Computed values

Crystal & Symmetry & Functional & Cell volume per atom [Å3/atom] \\
\hline
La3InTe2 & Immm & r2SCAN+rVV10 & 34.4 \\
κ-Hf9W4B & - & DFT (PBEsol) & 18.8 \\